Simulation summary

crystal, space group, theory, volume per atom [A^3/atom]
AlSBr, "Pmn21, No. 31", LDA, 24.1